Simulation summary

## Li<sub>4</sub>CuZnGe<sub>2</sub>(201) slab (P-4m2, No. 115)
r2SCAN+rVV10 results
γ<sub>surf</sub>: 1.05 J m-2

## Ta<sub>3</sub>Ni<sub>2</sub>Ge (Fd-3m, No. 227)
r2SCAN results
crystal density: 13.82 g cm⁻³
decomposition energy (negative if stable): 101 meV per atom
cohesive energy: 6.46 eV per atom
total DOS at the Fermi energy: 0.71 per eV per atom

## Rb2I4O11 (P21), temperature: 300
Boltzmann equation in PET-MAD, on a structure that the potential relaxed and DFT didn't results
MLIP-BTE average phonon linewidth normalized by frequency at 300 K: 9.30 %

## Ca2Ge3O8 (C2/m)
r2SCAN results
net magnetization: 0.00 μ_B/atom

## Li<sub>5</sub>Si<sub>2</sub>B<sub>12</sub> (P2<sub>1</sub>/m, No. 11)
r2SCAN results
reflectance at a wavelength of 58.4 nm from time-dependent density functional theory: 10.0 %
reflectance at a wavelength of 30.4 nm from time-dependent density functional theory: 0.34 %
TDDFT absorption depth at 58.4 nm: 17.9 nm
TDDFT absorption depth at 30.4 nm: 95.9 nm

## Zr3W4N12 (P4/nbm)
HSE06 results
calculated bandgap energy: 1.70 eV

## NiPtO<sub>3</sub> (R3c, No. 161), temperature: 300
Boltzmann equation in the hybrid HSE06 results
remark: without scattering by spins
direction-averaged lattice thermal conductivity κ<sub>lat</sub> at 300 K from the HSE06 phonon BTE: 45.35 W/m-K
HSE06-BTE phonon thermal conductivity at 300 K, minimised over all directions: 42.75 W/m-K
anisotropy factor κ<sub>lat</sub>(max)/κ<sub>lat</sub>(min) at T = 300 K from the BTE with the HSE06 hybrid functional: 1.18

## zinc hydroxide (P2<sub>1</sub>2<sub>1</sub>2<sub>1</sub>, No. 19)
r2SCAN results
calculated bandgap energy: 3.43 eV

## MgSc<sub>3</sub>Ti<sub>9</sub>N<sub>14</sub> (R3, No. 146)
r2SCAN results
smallest eigenvalue of the plasma frequency tensor: 3.36 eV
intermediate-to-maximum principal plasma frequency ratio: 0.98
integrated solar absorptance A<sub>sol</sub> of an optically flat surface: 57 %
light transmittance τ<sub>v</sub> of a layer of thickness 10 nm under daylight illumination: 57 %
LSPR quality factor −ε′/ε″ (λ = 633 nm): 0.00
reflectance at 633 nm: 21 %

## Mn<sub>2</sub>BPN<sub>4</sub> (I-4, No. 82)
HSE06 results
calculated minimum direct band gap: 3.52 eV

## MoZn<sub>7</sub> (Fm-3m, No. 225)
phonons alone in r2SCAN, at 300 K results
electron MFP at 300 K from r²SCAN: 11.1 nm

## Zr<sub>2</sub>TaBeB<sub>5</sub> (P3m1, No. 156)
r2SCAN results
formation energy per atom: -0.90 eV per atom

## Tb3HfS6 (P21/m)
r2SCAN+rVV10 results
current spin polarization P (majority minus minority): -7 %
rms Fermi velocity: 2.29 10⁵ m/s
smallest principal plasma frequency: 0.79 eV
resistivity–mean free path product: 70.3 10⁻¹⁶ Ω m²
minimum ρλ over the transport axes: 42.2 10⁻¹⁶ Ω m²
resistivity times electron mean free path along the axis where the product is largest: 222.4 10⁻¹⁶ Ω m²

## Sc<sub>3</sub>Ru<sub>4</sub>Sn (Im-3m, No. 229), gap: HSE06, wavelength: 365, period: 100, width: 30, height: 150
an index that was given by hand results
remark: with an index that was given by hand
WGP transmittance at 365 nm: 58 %
film refractive index at 365 nm: 4.01
k (film, λ = 365 nm): 2.43

## Cr<sub>4</sub>Ti<sub>5</sub>GeO<sub>18</sub> (P-1, No. 2)
r2SCAN+U results
formation energy per atom: -2.79 eV per atom

## Co<sub>2</sub>Pt (I4/mmm, No. 139)
r2SCAN results
average volume per atom: 12.7 Å^3/atom

## mercury indium selenide (P-42m, No. 111)
r2SCAN+rVV10 results
crystal density: 6.19 g cm⁻³
decomposition energy (negative if stable): -12 meV per atom
cohesive energy: 2.98 eV per atom
experiment: HgIn2Se4 (tetragonal, I-4): density 6.26 g/cm³

## ZrSnO4 (P2/c), temperature: 300, grain: 20
Boltzmann equation in PET-MAD, on a structure that the potential relaxed and DFT didn't results
average lattice thermal conductivity at 300 K for a grain size of 20 nm (BTE, machine-learning potential): 5.02 W/m-K

## Sc3Zn2Al6Ge (Pmmm), (113) surface
PBEsol results
γ<sub>surf</sub>: 1.39 J m-2

## Tl<sub>2</sub>InAlTe<sub>4</sub> (P4/nbm, No. 125)
HSE06 results
calculated bandgap energy: 1.07 eV

## Pb<sub>4</sub>Sn<sub>2</sub>SbAsO<sub>13</sub>(11-1) slab (C2, No. 5)
r2SCAN results
remark: may be polar
γ<sub>surf</sub>: 0.88 J m-2

## KFeOS(010) slab (Cmcm, No. 63)
r2SCAN results
valence band maximum below the vacuum level: 5.48 eV

## Sn2TeSe (P21/m), temperature: 300
r2SCAN+rVV10 results
c-axis κ<sub>lat</sub> at 300 K from first-principles Boltzmann transport (r²SCAN): 1.00 W/m-K

## Fe<sub>3</sub>Co<sub>4</sub>Si (Im-3m, No. 229)
r2SCAN results
average volume per atom: 11.2 Å^3/atom